Calculated properties

* CoCp(CO) adsorbed on Co(0001): rev-vdW-DF2 (remark: this method missed its lab check) E_f (vs. Co(s), CH4(g), H2O(g), H2(g)) 5.93 eV
* CH3C(O)2CHC(CH3)O on Ir(211): optB88-vdW//rev-vdW-DF2 (remark: the same calculation in rev-vdW-DF2 missed its lab check) reaction energy to form it from the gases CH4, H2O and H2 4.03 eV
* O_i in a-In2O3, at a site where it rests at charge 0 as a peroxide ion, with O bonded to In at 2.20 Å, In at 2.49 Å, In at 2.58 Å, In at 2.65 Å, and O bonded to In at 2.21 Å, In at 2.27 Å, In at 2.31 Å, Fermi level at the conduction band minimum, against ½O2: HSE06 (relaxed in HSE06) (remark: a learned potential made the glass; not checked against measurements, and a related check on crystals missed; one site in one model) E^f (q = 0) 0.89 eV, E^f (q = -1) 1.23 eV, E^f (q = -2) 0.72 eV
* Ru(0001) surface with adsorbed Ru(cyclo[CH2CHCHCHCHCH])(C6H6): rev-vdW-DF2 (remark: this method missed its lab check) formation energy relative to Ru(s), CH4(g) and H2(g) 10.08 eV
* SiCl2F on Si-terminated NbSi2(10-12): rev-vdW-DF2 (remark: this method missed its lab check) E_f (vs. HF(g), SiH4(g), HCl(g), H2(g)) -3.68 eV
* CH2CCHC on the Co/Si-terminated (110) surface of CoSi2: r²SCAN+rVV10//rev-vdW-DF2 (remark: the same calculation in rev-vdW-DF2 missed its lab check) formation energy referenced to gas-phase CH4 and H2 5.11 eV
* Cl on O's site in amorphous Ga-Zn oxide (Ga:Zn = 2:1), at an O site originally bonded to Ga at 1.82 Å, Ga at 1.84 Å, Zn at 1.95 Å, Fermi level at the conduction band minimum, against ½Cl2 and ½O2: r2SCAN (remark: a learned potential made the glass; not checked against measurements; one site in one model; includes a lasting rearrangement of the glass) E^f (q = +1) 2.60 eV, E^f (q = -1) 3.77 eV
* Al(hfac)(CH3) adsorbed on Rh(211), hfac: hexafluoroacetylacetonate: r²SCAN+rVV10//rev-vdW-DF2 (remark: the same calculation in rev-vdW-DF2 missed its lab check; the slab's lower magnetic state isn't used) reaction energy of formation from solid aluminum and the gases CH4, H2O, HF and H2 5.30 eV
* substitutional nitrogen impurity (N_O) in amorphous In-Ga-Zn-O of composition In:Ga:Zn = 1:1:2, for EF at the conduction band minimum and ½N2 and ½O2 reservoirs, at the oxygen site formerly bound to zinc at 1.92 and 1.95 Å and indium at 2.11 Å: DD-PBE0 (remark: a learned potential made the glass; not checked against measurements, and a related check on crystals missed; one site in one model; includes a lasting rearrangement of the glass) E^f (q = +1) 5.30 eV
* F_i in a-In-Ga-Zn-O (In:Ga:Zn = 1:3:6), fluoride site in the -1 state, F–cation distances 1.99 Å (Ga) and 2.18 Å (Zn), EF at the CB edge, ref. ½F2: HSE06 (relaxed in HSE06) (remark: a learned potential made the glass; not checked against measurements; one site in one model) E^f (q = -1) -3.55 eV
* H adatom on the Mo(110) surface with an initial H areal density of 10.7 nm⁻², cell cross-section 1.12 nm^2: optB88-vdW//rev-vdW-DF2 (remark: the same calculation in rev-vdW-DF2 missed its lab check on clean surfaces) formation energy with H2(g) as the reference state -0.60 eV, adsorption energy difference from the bare surface (positive if weaker) 0.08 eV
* vacant O site in amorphous In–Ga–Zn oxide (In:Ga:Zn = 2:1:3), mean over 3 sites with 1 In + 1 Ga + 2 Zn around the O site, Fermi level at the conduction band minimum, against ½O2: HSE06 (remark: a learned potential made the glass; not checked against measurements; some of its traps are shallow in r2SCAN, and may ionise in a larger cell) E^f (q = 0) 3.41 eV
* substitutional nitrogen impurity (N_O) in amorphous In-Ga-Zn-O of composition In:Ga:Zn = 4:1:1, for EF at the conduction band minimum and ½N2 and ½O2 reservoirs, at the oxygen site formerly bound to gallium at 1.85 and 1.87 Å and indium at 2.13 Å: r2SCAN (remark: a learned potential made the glass; not checked against measurements, and a related check on crystals missed; a single hole may be bound too weakly; one site in one model) E^f (q = 0) 4.49 eV
* Cl at an interstitial site in low-density amorphous InGaZnO4, ρ = 4.75 g cm⁻³, vs. ½Cl2, Fermi level set to the CB edge, relaxed site structure for q = -1: twofold-coordinated chloride, r(Cl–Zn) = 2.25 Å and 2.67 Å: HSE06 (remark: a learned potential made the glass; not checked against measurements; one site in one model) E^f (q = -1) -2.35 eV
* amorphous indium zinc oxide (1:3 In:Zn) with one O replaced by F, average over sites, Fermi energy at the conduction band bottom, with respect to ½F2 and ½O2: HSE06 (relaxed in HSE06) (remark: a learned potential made the glass; not checked against measurements; some sites trap no further electrons) E^f (q = +1) -1.08 eV
* adsorbed CH3CC species on the N-terminated (10-11) facet of ε-phase TaN: RPBE//rev-vdW-DF2 (remark: the same calculation in rev-vdW-DF2 missed its lab check) formation energy referenced to gas-phase CH4 and H2 3.33 eV
* CH3CH2CH2C on Ru/Si-terminated RuSi(110) (CsCl prototype): r²SCAN+rVV10//rev-vdW-DF2 (remark: the same calculation in rev-vdW-DF2 missed its lab check) formation energy referenced to gas-phase CH4 and H2 3.42 eV
* W vacancy in amorphous W64B20N16, mean across local environments, one per site: r2SCAN (remark: not checked against measurements; a learned potential made the glass; sites were chosen for an easy hop of the host's atom) energy of formation with respect to bulk W 1.84 eV
* CH3N(CH)NH adsorbed on Pt(111): optB88-vdW//rev-vdW-DF2 (remark: the same calculation in rev-vdW-DF2 missed its lab check) reaction energy to form it from the gases CH4, NH3 and H2 2.99 eV
* C interstitial near the SiO2/4H-SiC(11-20) interface, 0.9 Å into the 4H-SiC from interface 1, bonded to 1 C + 2 Si at charge +2, bonded to 1 C + 3 Si at charge -2, Fermi level at the VBM of 4H-SiC, against graphite: r2SCAN (remark: one site in one model; a lower state of another sort isn't counted; the defect moves or rebonds away from this site; not checked against measurements) defect formation energy E_f for q = 0 3.22 eV
* AlHI on the Al/Sc-terminated (111) surface of Al3Sc: RPBE//rev-vdW-DF2 (remark: the same calculation in rev-vdW-DF2 missed its lab check) formation energy with respect to solid Al and gas-phase HI -1.53 eV
* F_i in a-In-Ga-Zn-O (In:Ga:Zn = 2:1:1), site where it relaxes to a fluoride ion in charge state -1, F coordinated to two In atoms at 2.14 and 2.22 Å, EF at the CBM, relative to ½F2: HISS (remark: a learned potential made the glass; not checked against measurements; one site in one model) E^f (q = -1) -3.71 eV
* SiH2I adsorbed on Si-terminated ZrSi2(021) (axes c < a < b): optB88-vdW//rev-vdW-DF2 (remark: the same calculation in rev-vdW-DF2 missed its lab check) reaction energy to form it from the gases SiH4, HI and H2 -1.93 eV
* Ta vacancy in amorphous TaC, mean across local environments, one per site: r2SCAN (remark: not checked against measurements; a learned potential made the glass; sites were chosen for an easy hop of the host's atom) energy of formation with respect to bulk Ta 3.23 eV
* Al(CH3)3F on Al-terminated RuAl(100): optB88-vdW//rev-vdW-DF2 (remark: the same calculation in rev-vdW-DF2 missed its lab check) E_f (vs. Al(s), CH4(g), HF(g), H2(g)) -1.98 eV
* amorphous gallium zinc oxide (5:1 Ga:Zn) with one O replaced by N, O site, d(Ga–O) = 1.84, 1.92, 1.96 Å in the defect-free cell, EF = E_CBM, chemical potentials from ½N2 and ½O2: HSE06 (remark: a learned potential made the glass; not checked against measurements, and a related check on crystals missed; a single hole may be bound too weakly; one site in one model) E^f (q = 0) 4.72 eV
* a Mo vacancy near the interface of h-BN on monolayer MoS2, 3.1 Å into the monolayer MoS2 from interface 2, at a site bonded to 6 S, Fermi level at the VBM of monolayer MoS2, against bcc Mo: r²SCAN+rVV10 (remark: one site in one model; the carrier is trapped on other atoms nearby; not converged with the cell's size; not checked against measurements) defect formation energy E_f for q = +1 7.48 eV, defect formation energy E_f for q = -3 11.83 eV
* O_i in a-In-Ga-Zn-O (In:Ga:Zn = 1:4:1), at a site where it rests at charge 0 as a peroxide ion, with O bonded to Ga at 2.03 Å, Ga at 2.10 Å, and O bonded to Zn at 2.03 Å, In at 2.17 Å, In at 2.25 Å, Fermi level at the conduction band minimum, against ½O2: HSE06 (relaxed in HSE06) (remark: a learned potential made the glass; not checked against measurements, and a related check on crystals missed; one site in one model) E^f (q = -1) -0.24 eV, E^f (q = -2) -2.11 eV
* substitutional nitrogen impurity (N_O) in amorphous Ga2O3, O site, d(Ga–O) = 1.83, 1.90, 1.93 Å in the defect-free cell, EF = E_CBM, chemical potentials from ½N2 and ½O2: DD-PBE0 (remark: a learned potential made the glass; not checked against measurements, and a related check on crystals missed; one site in one model) E^f (q = +1) 6.87 eV, E^f (q = -1) 2.70 eV
* SiI3 adsorbed on Si-terminated TaSi2(10-12): rev-vdW-DF2 (remark: this method missed its lab check; some starts fell apart, so it may be short-lived) reaction energy to form it from the gases HI, SiH4 and H2 -3.55 eV
* F_i in a-In-Ga-Zn-O (In:Ga:Zn = 1:2:1), at a site where it rests at charge -1 as a fluoride ion, with F bonded to Ga at 1.91 Å, Fermi level at the conduction band minimum, against ½F2: HSE06 (relaxed in HSE06) (remark: a learned potential made the glass; not checked against measurements; one site in one model) E^f (q = -1) -3.19 eV
* interstitial O in amorphous In-Ga-Zn oxide (In:Ga:Zn = 3:2:1), at a site where it rests at charge 0 as a peroxide ion, with O bonded to In at 2.12 Å, In at 2.18 Å, and O bonded to In at 2.19 Å, In at 2.25 Å, Fermi level at the conduction band minimum, against ½O2: HSE06 (remark: a learned potential made the glass; not checked against measurements, and a related check on crystals missed; one site in one model) E^f (q = 0) 0.64 eV, E^f (q = -2) -0.55 eV